First-principles data

Crystal & Space group & Case & Functional & Remark & Result \\
\hline
gaseous RuBr2(CO)4 & - & name: dibromotetracarbonylruthenium & binary-encounter-Bethe (BEB) theory on Hartree-Fock orbitals with an ωB97M-V threshold & not checked against measurements; Hartree-Fock's electronic state may differ from DFT's & maximum total electron-impact ionization cross section 21.8 Å²; incident electron energy at maximum ionization cross section 80 eV \\
monoclinic HfO2 & P21/c & interstitial H, net spin 0 μB at charge +1 and 1 μB at charge 0, in a metastable form at charge 0 & HISS & one charge is never the lowest (negative U); from an extrapolated curve; such barriers missed their lab check, and real ones can be far lower & height of the crossing point above the initial-state minimum in the configuration coordinate diagram, electron capture at q = +1 0.09 eV; non-radiative electron-capture barrier by Marcus theory, starting from charge state +1 0.11 eV \\
amorphous Si3N4 with 4.3×10¹⁴ cm⁻² NH2 and 4.3×10¹⁴ cm⁻² NH & - & reaction RuO4 → RuO4* (in which the surface's Si-N bond parts) at a full inhibitor layer of butyltrihydroxysilane (bound by Si(nBu)(OH)3 + NH2* → SiC4H11O3* + NH3; 3.4 per nm²), less one molecule per cell,, 10 Pa gas pressure, 1.16 nm² cell & transition-state theory on optB88-vdW//r²SCAN+rVV10 & not checked against measurements; a structure isn't fully relaxed; from a constrained structure, not a true saddle; its edge-sharing tetrahedra may be unusually reactive; one patch of a glass that a learned potential made; other bonds change too; the reference layer relaxed to a lower form; the slab has a lower form; with estimated vibrations & log k (base 10, k in s⁻¹) for the surface reaction from the adsorbed state at 250 °C -32.0 \\
reaction CHFBrI(g) + e⁻ → CHFBr(g) + I⁻(g) & - & - & ωB97M-V//ωB97X-D3(BJ) & not checked against measurements & thermodynamic threshold (T = 0 K) -0.89 eV \\
alpha-As2Te3 & No. 12 & sodium in an interstitial position & r²SCAN+rVV10 & this charge state isn't settled & shortest Na–Te separation, defect charge +1 2.97 Å \\
p(2×1)-O/Mo(110) (0.5 ML, threefold hollow) & - & surface Mo atom (bonded to O and 10 Mo, and to N of the adsorbate; 0.9 Å below the adsorbate-free surface's top heavy atom; one of 2 alike) beside reacted Hf(NMe2)4 (split into C6H18HfN3 (on Mo and O) and C2H6N (on Mo)), adsorbed at a surface density of 0.89 × 10¹⁴ per cm² & r²SCAN+rVV10 & other products may be lower & molybdenum–oxygen bond length 2.18 Å; smallest bond length d(Mo–Mo) 2.56 Å; Mo-Mo bond length (max) 3.35 Å; bond length between surface Mo and adsorbate N 2.41 Å \\
one nickel atom incorporated on the iridium sublattice of IrSi at 0.8 Å below the silicon-terminated (011) face & - & crystal axes b, a, c in order of increasing length & BEEF-vdW on rescaled rev-vdW-DF2 geometries & the same calculation in rev-vdW-DF2 missed its lab check on pure metals & substitutional formation energy referenced to ferromagnetic solid Ni and to solid Ir 0.04 eV; ΔE_seg (this site minus the equivalent site at 3.5 Å depth) -0.05 eV \\
α-cristobalite SiO2(101) with 4.9 Si-CH3 per nm² & - & O atom (in O3; bonded to 2 O) of reacted O3 (turned into CH3O3 (with CH3 from the slab, on Si)), coverage 0.61 per nm² & r²SCAN ΔSCF on r²SCAN+rVV10 geometries & not checked against measurements; other products may be lower & initial-state part of the O 1s shift (relative to O bonded to 2 O in gaseous O3) -4.98 eV \\